STeW (R3m, #160)
functional: LDA
volume per atom: 20.1 Å^3/atom